First-principles data

When Cu2MnPaO6 (copper manganese protactinium oxide) (P1) is calculated with r²SCAN+U, the E_hull is 127 meV atom⁻¹, the volumetric mass density is 7.22 g/cm^3 and the ΔHf (incl. SOC) is -2.100 eV atom⁻¹.
We ran r2SCAN meta-GGA on intermetallic NiCu2Au (I4/mmm) and found that its absorption cross section per unit volume of a small sphere in water from 400 to 700 nm is 18 μm²/μm³ and its absorption cross section per unit volume of a small sphere in water from 700 to 1350 nm is 4.6 μm²/μm³.
We ran r2SCAN meta-GGA on ordered Ga1.5Al0.5O3 (P-1) and found that its CBM effective mass is 0.31 mₑ.
We ran r2SCAN meta-GGA on intermetallic Ca6ZnIn5 (Cmmm) and found that its Vzz(Zn) is 0.71 ×10²¹ V/m², its EFG asymmetry parameter η at the Zn site is 0.12, its unsigned quadrupole coupling constant (QCC) of Zn is 2.10 MHz and its Zn NQR frequency ν_NQR (highest line) is 0.627 MHz.
We ran r2SCAN meta-GGA on intermetallic LaY2Rh9 (R-3m) and found that its La 5d PDOS at EF (states/eV/La atom) is 0.41, its La 4f PDOS at EF (states/eV/La atom) is 0.063, its Y 4d PDOS at EF (states/eV/Y atom) is 0.25 and its Rh 4d PDOS at EF (states/eV/Rh atom) is 1.00.
We ran r2SCAN meta-GGA on Ti2Nb8Mo (C2/m) and found that its elastic constant C46 is 16.0 GPa.
When Hf4Zr3Ti (Pmm2) is calculated with r2SCAN meta-GGA, the density of states at the Fermi level with spin-orbit coupling is 0.98 per eV per atom and the cohesive energy with SOC is 5.66 eV atom⁻¹.
We ran r²SCAN+U shifted to the HSE06 gap on Ni2O(SO4) (C2/m) and found that its RI (long-wavelength limit) is 1.73, its electronic part of the relative permittivity (εel) is 3.00, its index of refraction n for 589 nm light is 1.76, its long-wavelength birefringence is 0.021, its birefringence Δn at 589 nm is 0.020 and its Abbe number Vd is 44.
We ran r2SCAN meta-GGA on Ti5GeSb2 (I4/mcm) and found that its real part of the dielectric constant at a wavelength of 633 nm is 1.3 and its imaginary permittivity ε″ at 633 nm is 14.
When intermetallic Hf6CoBi2 (P-62m) is calculated with r2SCAN meta-GGA, the absorption cross section per unit volume of a small sphere in water from 400 to 700 nm is 14 μm²/μm³ and the absorption cross section per unit volume of a small sphere in water from 700 to 1350 nm is 4.6 μm²/μm³.
When VAt3 (P6_3/mcm) is calculated with r²SCAN+rVV10, the closest V–At contact distance is 2.85 angstrom.
When Zr2ON2 (P1) is calculated with r²SCAN shifted to the HSE06 gap, the RI (long-wavelength limit) is 2.56, the electronic part of the relative permittivity (εel) is 6.56, the index of refraction n for 589 nm light is 2.69, the long-wavelength birefringence is 0.019, the birefringence Δn at 589 nm is 0.021 and the Abbe number Vd is 16.